Simulation summary

r²SCAN+rVV10 gives TiSe (space group P21/m) a width of the energy range where the principal components of Re ε differ in sign of 0.00 eV and an interband ε2 averaged over 800–2500 nm of 22.
DFT-r2SCAN gives monoclinic Al5Ga2Sc4 (space group P2/m) a ΔHf of -0.49 eV atom⁻¹.
DFT-r2SCAN predicts that orthorhombic CoV12Ge3 (space group Pmmm) has a mean net atomic charge of V from Bader analysis of 0.47 e, a mean net atomic charge of Co from Bader analysis of -1.46 e and a mean net atomic charge of Ge from Bader analysis of -1.41 e.
DFT-r2SCAN predicts that CrPd12Cu6 (space group R-3) has a distance between the nearest palladium and copper atoms of 2.65 Å, a shortest Pd–Pd distance of 2.66 Å and a distance between the nearest chromium and palladium atoms of 2.72 Å.